SnSiO4 [Cmmm, #65]; PBE0@PBE; theoretical smallest direct gap: 4.782 eV
GaAlNSb [P-6m2, #187]; RPBE (remark: doubtful); density of states within about 0.2 eV of the Fermi level: 0.212 states/eV per atom